Calculations on SrCaIr₄In₄ (Cmmm) with DFT-r2SCAN yield a 589 nm reflectivity of 56.79 %, an index of refraction at 589 nm of 2.835, a k (589 nm) of 3.397, an index of refraction at 193 nm of 1.426 and a k (193 nm) of 1.717.
Calculations on a neutral vacant magnesium site (Va(Mg)) (site 3 of 3) in Mg₆VFeO₈ (P4/mmm) (32-atom supercell) with DFT-r2SCAN (remark: doubtful: the cells may differ in a second way, such as a distortion that only some of them made, so their differences needn't come from the stated change) yield a density of states within about 0.4 eV of the Fermi energy of 0.139 states/eV per atom and a spin polarisation near the Fermi level of 13.85 %.